Simulation summary

At the r2SCAN level, cubic HfCo₃B (Pm3̄m, no. 221) shows a colour CIELAB (L*) of 77, a colour CIELAB (a*) of -2, a colour CIELAB (b*) of 1 and a colour CIELAB (C*) of 2. At the r2SCAN level, Ta2Ni3Pd4 (C2/m) shows a colour CIELAB (L*) of 80, a colour CIELAB (a*) of -1, a colour CIELAB (b*) of -1 and a colour CIELAB (C*) of 1. According to r2SCAN, cubic SrNi₃P₃ (Pm3̄n, no. 223) has a colour CIELAB (L*) of 86, a colour CIELAB (a*) of 1, a colour CIELAB (b*) of 11 and a colour CIELAB (C*) of 11. At the r2SCAN level, orthorhombic CoPt₃ (Pmm2, no. 25) shows a colour CIELAB (L*) of 86, a colour CIELAB (a*) of -1, a colour CIELAB (b*) of 4 and a colour CIELAB (C*) of 4. At the r2SCAN level, tetragonal MgFeGe (P4/nmm, no. 129) shows a colour CIELAB (L*) of 70, a colour CIELAB (a*) of 3, a colour CIELAB (b*) of 1 and a colour CIELAB (C*) of 3. At the r2SCAN level, hexagonal SnNbS₂ (P6̄m2, no. 187) shows a colour CIELAB (L*) of 72, a colour CIELAB (a*) of 1, a colour CIELAB (b*) of 1 and a colour CIELAB (C*) of 1. According to r2SCAN, CeGa2Al2 (I4/mmm) has a colour CIELAB (L*) of 79, a colour CIELAB (a*) of 1, a colour CIELAB (b*) of -3 and a colour CIELAB (C*) of 3. At the r2SCAN level, cubic La₃Cu₄Al₄ (I4̄3m, no. 217) shows a colour CIELAB (L*) of 80, a colour CIELAB (a*) of 0.00, a colour CIELAB (b*) of 2 and a colour CIELAB (C*) of 2.